With time-dependent r2SCAN, we obtain for Li₂MgSiS₄ (space group Pna2₁) a main peak of electron energy loss by TDDFT of 18.0 eV.

Calculations on L12 VRh₃ with time-dependent LDA yield a main peak of electron energy loss by TDDFT of 29.9 eV.

With time-dependent LDA, we obtain for NiAs-type MgS (space group P6₃/mmc) a main peak of electron energy loss by TDDFT of 18.0 eV.

With time-dependent LDA, we obtain for Rb₂WCl₆ (space group I4/mmm) a main peak of electron energy loss by TDDFT of 23.0 eV.

Calculations on OsB (space group P-6m2) with time-dependent LDA yield a main peak of electron energy loss by TDDFT of 30.0 eV.

With time-dependent LDA, we obtain for NpTcB₄ (space group Cmmm) a main peak of electron energy loss by TDDFT of 27.2 eV.

Calculations on Mo₄C₃ (space group P-6m2) with time-dependent LDA yield a main peak of electron energy loss by TDDFT of 26.4 eV.

With time-dependent LDA, we obtain for Be₅CN₂ (space group I-4m2) a main peak of electron energy loss by TDDFT of 22.6 eV.